Calculated properties

According to HSE06, Fe_Ga+H near the a-SiO2/a-InGaZnO4 interface (model 2) (4.1 Å from interface 1 on the amorphous InGaZnO4 side) (remark: one site in one model; the glass itself may hold the carrier; an unsure charge correction; this method missed its lab check) has a (+2/+1) charge transition level above the VBM of amorphous InGaZnO4 of 0.85 eV.